Q: What does HSE06-D3(BJ)//r²SCAN+rVV10 with a ωB97M-V cluster correction give for the reaction O-SiH(NMe2)2* + OH → O-SiH(NMe2)(OH)* + NMe2 (ligand's substitution by a radical; following O-H* + SiH(NMe2)3 → O-SiH(NMe2)2* + HNMe2; the grafted Si is bonded to one O of the surface) on α-cristobalite SiO₂(101) at a hydroxyl coverage of 4.9 nm⁻² (one OH per silanol Si) (1.63 nm² cell) (remark: not checked against measurements; an electron probably moves, or a bond changes, on adsorption; the surface has already gained unpaired spins)?
A: The pre-reaction adsorption energy (negative = energetically favorable) is -1.86 eV.

Q: What does HSE06-D3(BJ)//r²SCAN+rVV10 give for the reaction O-TaCl4* + H2O → O-TaCl3(OH)* + HCl (co-reactant's ligand exchange; following O-H* + TaCl5 → O-TaCl4* + HCl; the grafted Ta is bonded to two O of the surface) on hydroxylated monoclinic HfO2(001), with 7.6 bridging OH per nm² (1.06 nm² cell) (remark: not checked against measurements)?
A: The pre-reaction adsorption energy (negative = energetically favorable) is -1.14 eV and the final-state energy with the by-product desorbed, referenced to the isolated reactants (best site found) is -0.16 eV.

Task: estimate the ωB97M-V//r²SCAN+rVV10 result for the reaction N2H4(g) + C2H5* → N2H3* + C2H6(g) (exchange with a surface group; the molecule's H atom bonds to the surface group's C atom, and the rest of the molecule stays on the surface) at a surface Ga atom on otherwise clean GaN(11-20) (a neighbouring N bears H, 1.14 nm² cell) (remark: not checked against measurements).
Answer: ΔE_ads before reaction (negative if bound) -2.01 eV, E(separated products) − E(separated reactants) -0.46 eV, best-site reaction energy including product desorption, from separated reactants to separated products (best of the sites found) -1.15 eV, reaction energy from separated reactants to adsorbed products, before desorption -0.89 eV and energy required to desorb the gaseous product 0.44 eV

Task: estimate the HSE06-D3(BJ)//r²SCAN+rVV10 with a CCSD(T) cluster correction result for the etch step (*Si)2(*SiBr)SiBr + H(g) → (*Si)(*SiBr)SiHBr + *Si• (H• breaking the Si-Si back bond) on silicon (100)-(2×1) with a single bromine on each dimer atom (1.18 nm² cell) (remark: not checked against measurements).
Answer: adsorption energy of the reactant in the initial state, negative when bound -0.03 eV and E(product) − E(separated reactants) -0.71 eV

Task: estimate the HSE06-D3(BJ)//r²SCAN+rVV10 with a CCSD(T) cluster correction result for the reaction N-Ti(NMe2)3* + N2H4 → N-Ti(NMe2)2(NHNH2)* + HNMe2 (co-reactant's ligand exchange; following N-H* + Ti(NMe2)4 → N-Ti(NMe2)3* + HNMe2; the grafted Ti is bonded to one NH of the surface) on β-Si₃N₄(0001) terminated with 6.0 NH₂ and 6.0 NH groups per nm² (1.50 nm² cell) (remark: not checked against measurements).
Answer: pre-reaction adsorption energy (negative = energetically favorable) -0.68 eV, net energy change from isolated reactants to isolated products 0.00 eV, reaction energy from isolated reactants to adsorbed products (before desorption) 0.03 eV and ΔE_des (gaseous product) -0.03 eV

Q: What does HSE06-D3(BJ)//r²SCAN+rVV10 give for the reaction O-H* + ZrCl4 → O-ZrCl3* + HCl (first ligand exchange) on hydroxylated α-Al₂O₃(0001) (5.1 terminal OH nm⁻², 5.1 bridging OH nm⁻²) (1.37 nm² cell) (remark: not checked against measurements; includes a rearrangement of the surface; other bonds change too)?
A: The pre-reaction adsorption energy (negative = energetically favorable) is -1.97 eV.

Task: estimate the HSE06-D3(BJ)//r²SCAN+rVV10 result for the ligand transfer F* + Hhfac → hfac* + HF, which hands hfac to a top Al atom (originally bonded to 4 F and 2 O) on amorphous AlOF (1.39 nm² cell) (remark: not checked against measurements; one site of one small amorphous model; the starting site has a lower form).
Answer: adsorption energy of the reactant in the initial state, negative when bound -1.31 eV and energy of reaction between the separated reactants and the separated products -0.02 eV

Task: estimate the RPBE//r²SCAN+rVV10 result for the reaction O-AlMe2* + H2O → O-AlMe(OH)* + CH4 (co-reactant's ligand exchange; following O-H* + AlMe3 → O-AlMe2* + CH4; the grafted Al is bonded to one O and one OH of the surface) on amorphous Ta₂O₅ surface with 4.7 OH groups per square nanometer (1.27 nm² cell) (remark: not checked against measurements; one patch of a glass that a learned potential made).
Answer: pre-reaction adsorption energy (negative = energetically favorable) -0.28 eV, net energy change from isolated reactants to isolated products -1.31 eV, final-state energy with the by-product desorbed, referenced to the isolated reactants (best site found) -1.46 eV, reaction energy from isolated reactants to adsorbed products (before desorption) -1.29 eV and ΔE_des (gaseous product) -0.02 eV

Q: What does rev-vdW-DF2//r²SCAN+rVV10 give for the ligand transfer O* + BF3 → O-BF2* + F*, which hands F to a top Y atom (originally bonded to 5 O) on bare bixbyite Y2O3(111) (1.94 nm² cell) (remark: not checked against measurements)?
A: The adsorption energy of the reactant in the initial state, negative when bound is -2.62 eV.

Task: estimate the HSE06-D3(BJ)//r²SCAN+rVV10 result for the etch step (*Ge)2(*GeBr)GeBr + Br(g) → Ge-Br-Ge, with the radical bridging the two atoms whose bond has parted (Br• breaking the Ge-Ge dimer bond) on germanium (100)-(2×1) with a single bromine on each dimer atom (1.28 nm² cell) (remark: not checked against measurements; its electronic state is in doubt; without the halogen atom's spin-orbit coupling).
Answer: adsorption energy of the reactant in the initial state, negative when bound -0.32 eV

Q: What does r²SCAN+rVV10 give for the ligand transfer Cl* + Zn(CH3)2 → CH3* + ZnCl(CH3), which hands CH3 to a top Mg atom (originally bonded to 5 Cl) on MgCl2(10-14) (1.56 nm² cell) (remark: not checked against measurements)?
A: The adsorption energy of the reactant in the initial state, negative when bound is -0.61 eV and the energy of reaction between the separated reactants and the separated products is 1.09 eV.

Q: What does rev-vdW-DF2//r²SCAN+rVV10 give for the reaction N2H4 → NH2* + NH2* (dissociative adsorption) on bare Cu(110) surface (1.08 nm² cell) (remark: not checked against measurements)?
A: The ΔE_ads before reaction (negative if bound) is -1.23 eV and the energy of the product relative to the separated reactants is -2.80 eV.

Task: estimate the r²SCAN+rVV10 result for the reaction CoCp2 → Co(C5H5)* + C5H5* (dissociative adsorption) on bare Al(111) (1.10 nm² cell) (remark: not checked against measurements).
Answer: ΔE_ads before reaction (negative if bound) -0.74 eV, energy of the product relative to the separated reactants -1.28 eV and best-site reaction energy, separated reactants to product (best of the sites found) -1.99 eV

Task: estimate the rev-vdW-DF2//r²SCAN+rVV10 result for the reaction W(NtBu)2(NMe2)2 → W(NtBu)2(NMe2)* + NMe2* (dissociative adsorption) on bare TiN(100) (1.16 nm² cell) (remark: not checked against measurements).
Answer: ΔE_ads before reaction (negative if bound) -2.71 eV, energy of the product relative to the separated reactants -1.95 eV and best-site reaction energy, separated reactants to product (best of the sites found) -2.87 eV

Task: estimate the rev-vdW-DF2//r²SCAN+rVV10 result for the reaction SiH3CH3(g) → SiH3* + CH3* (dissociative adsorption; SiH3 goes to the Sn atom and CH3 to the Ge atom) at the two atoms of one dimer (bare Ge and bare Sn) on H/Ge(001)-(2×1), H-covered everywhere but the reaction site (2.56 nm² cell) (remark: not checked against measurements).
Answer: ΔE_ads before reaction (negative if bound) -0.42 eV and best-site reaction energy, separated reactants to product (best of the sites found) -0.93 eV

Q: What does rev-vdW-DF2//r²SCAN+rVV10 give for the etch step CCl4(g) → CCl3 (near the surface, with no covalent bond to it) + Cl (on 1 In) (CCl4 breaking its C-Cl bond) on bare InP(110) (1.47 nm² cell) (remark: not checked against measurements)?
A: The adsorption energy of the reactant in the initial state, negative when bound is -0.40 eV and the E(product) − E(separated reactants) is 0.09 eV.